| formula | space group | case | functional | energy of formation [eV] |
|---|---|---|---|---|
| BaCa₂PtSr | P4/mmm, #123 | neutral boron in an interstitial position (Bᵢ), relative to the pure elements, supercell of 30 atoms | r²SCAN | 1.41 |